Compound, Space group, Functional, Remark, Result, measured
Co2Pd5AlS2, I4/mmm, r²SCAN, -, maximum atomic magnetic moment μ_max 1.39 μ_B; spontaneous magnetization 0.26 T; Fermi-level spin polarization magnitude 18 %; ferromagnetic stabilization energy relative to the lowest competing magnetic order 11 meV per magnetic atom, -
NaF3, R-3m, r²SCAN, -, magnetic moment per atom 0.0 μB per atom, -
Ir2O3F, P2/m, r²SCAN, -, theoretical density 10.21 g/cm3; energy relative to competing phases 86 meV/atom; cohesive energy 4.91 eV atom⁻¹; DOS(E_F) 0.33 per eV per atom, -
HoMnPS, P21/m, r2SCAN+rVV10, 4f moments left out, magnetic moment per atom 0.0 μB per atom, -
monoclinic Mn2VO5, #15, r2SCAN+U, -, incompressibility 113 GPa, -
monoclinic ZnNiSb2S5, #8, r2SCAN+rVV10, -, mean atomic volume 22 Å³ per atom, -
tetragonal YMnFeB2, #119, r²SCAN, the magnetic order is undecided, maximum atomic magnetic moment μ_max 2.01 μ_B; spontaneous magnetization 0.00 T; Fermi-level spin polarization magnitude 0.00 %; ferromagnetic stabilization energy relative to the lowest competing magnetic order -2 meV per magnetic atom, -
orthorhombic ScMnFe, #63, r²SCAN, -, maximum atomic magnetic moment μ_max 3.21 μ_B; spontaneous magnetization 0.40 T; Fermi-level spin polarization magnitude 13 %; ferromagnetic stabilization energy relative to the lowest competing magnetic order -75 meV per magnetic atom, -
monoclinic MgNiZrO4, #13, r2SCAN+U, the magnetic order is undecided, maximum atomic magnetic moment μ_max 1.69 μ_B; spontaneous magnetization 0.19 T; ferromagnetic stabilization energy relative to the lowest competing magnetic order -45 meV per magnetic atom, -
monoclinic Sr2AlIrS5, #13, r²SCAN, -, formation energy -1.5 eV atom⁻¹, -
rhombohedral IrAg, #166, r²SCAN, -, magnetic moment per atom 0.0 μB per atom, -
rhombohedral Y2Mn3Ni(21-31) slab, #166, r²SCAN, -, specific surface energy 1.4 J/m2, -
orthorhombic V2O5, #59, r2SCAN+rVV10, -, formation energy -2.5 eV atom⁻¹, "formation enthalpy = -1551 kJ/mol (orthorhombic, 298 K)"
monoclinic Zn2Ti2O5, #8, r2SCAN+U, -, theoretical density 4.69 g/cm3; energy relative to competing phases 59 meV/atom; DOS(E_F) 0.04 per eV per atom, -
hexagonal Ba5Bi3, #193, r2SCAN+rVV10, the magnetic order is undecided, maximum atomic magnetic moment μ_max 0.06 μ_B; spontaneous magnetization 0.03 T, -
Y2Sc2ZrP3, I4mm, r2SCAN+rVV10, the magnetic order is undecided, maximum atomic magnetic moment μ_max 0.22 μ_B; spontaneous magnetization 0.00 T; Fermi-level spin polarization magnitude 15 %; ferromagnetic stabilization energy relative to the lowest competing magnetic order 0.0 meV per magnetic atom, -